Simulation summary

Crystal	Space group	System	Method	Remark	Result	lab value
Ca4InPd	C2/c	-	DFT (r2SCAN)	-	average volume per atom 30.5 Å³/atom	-
Zr3Rh2PdAl2In	Amm2	-	SevenNet-l3i5 (machine-learned potential)	doubtful: it relaxed to a cell whose proportions differ from the given one's by over 8%	formation enthalpy -0.79 eV/atom	-
Si2GeSn	R-3m	P substituting for Si (next to 1 Si and 3 Sn), 1 in 16	hybrid DFT (HSE06)	-	D(E) averaged from about 0.4 eV below to about 0.4 eV above EF 0.166 states/eV per atom	-
Ti2W3	R-3m	-	DFT-PBEsol	-	theoretical band-gap energy 0.00 eV	-
Al3CuGa2Y3	P-62m	-	MACE-MPA-0 (machine-learned potential)	-	average volume per atom 20.1 Å³/atom	-
ClF2GeRb	P2_1/m	-	DFT (r2SCAN)	doubtful	hole eff. mass (directional harmonic avg.) 1.243 m_0	-
ordered LiBr0.5I0.5	Cm	-	WC	-	theoretical band-gap energy 4.11 eV	-
IrCu3	P4/nmm	-	DFT (LDA)	-	D(E) averaged from about 0.2 eV below to about 0.2 eV above EF 0.428 states/eV per atom	-
Pd2Sc2Sn	R-3m	-	MACE-MPA-0 (machine-learned potential)	-	formation enthalpy -0.82 eV/atom	-
Mo3Nb2Ta	Cmmm	-	DFT-PBEsol	-	average volume per atom 16.3 Å³/atom	-
SnGe5Si2	Pmm2	In substituting for Sn, 1 in 4	DFT (r2SCAN)	-	substitution energy E_sub 0.43 eV	-
CaSnO3	Cmcm	(110) surface, 9.0 Å film	DFT-PBEsol	-	electron affinity χ 4.13 eV	-
rhombohedral GaLaO3	R-3c	Pb incorporated on the Ga sublattice (Pb_{Ga}), 1/8 substitution	vdW-DF-cx	doubtful	theoretical widest gap in the density of states around EF 2.029 eV	undoped GaLaO3 (orthorhombic perovskite, Pnma): band gap 4.4 eV
CaMg8Rh4	I4/mmm	-	PET-MAD-S 1.6 (machine-learned potential)	-	bulk modulus B 73 GPa	-
CsMg2Cd2As3	Pmmm	neutral As vacancy (4-fold site), 32-atom cell, from the pure elements	DFT (r2SCAN)	-	ΔEf 2.53 eV	-
AlLu2NbO7	Cm	neutral O-site vacancy (V_{O}) (site 2 of 5), 33-atom supercell	vdW-DF2	-	theoretical widest gap in the density of states around EF 2.350 eV; theoretical occupied-unoccupied gap 1.527 eV	-
AlGa4InSb6	Pm	-	DFT (r2SCAN)	-	cell length a 7.608 Å; unit-cell edge length b 4.386 Å; c lattice constant 10.76 Å	-
Ir7Zn	Fm-3m	neutral Zn-site vacancy (V_{Zn}), Zn-rich case, periodic cell with 32 atoms	r²SCAN+SOC	-	ΔEf 1.88 eV	-
Be2CuGaS4	I-42m	Si incorporated on the Ga sublattice (Si_{Ga}), 1/4 substitution	GAM	-	substitution energy E_sub 2.47 eV	-
Ag2InSr2(100) surface	C2/c	20.5 Å thin film	r²SCAN+D4	-	E_vac − EF 2.40 eV	-
ordered Si0.5Ge0.125Sn0.375	Pmm2	Ga incorporated on the Si sublattice (Ga_{Si}) (site 3 of 3), 1/16 substitution	hybrid DFT (HSE06)	doubtful: it includes the strain energy of another functional's geometry	substitution energy E_sub 0.11 eV	-
CdCu2S4Si	I-42m	Tl incorporated on the Cd sublattice (Tl_{Cd}), 1/5 substitution	r²SCAN+D3(BJ)-ATM	-	cell spin magnetic moment 1 Bohr magnetons; highest spin magnetic moment among all atomic sites 0.163 Bohr magnetons	-
HfSeTaTe3	Pm	-	rVV10	-	average volume per atom 28.3 Å³/atom	-
IrNi(10-10) surface	R-3m	6.1 Å thin film	vdW-DF	doubtful: it includes the strain energy of another functional's geometry	surface formation energy 2.62 J m-2	-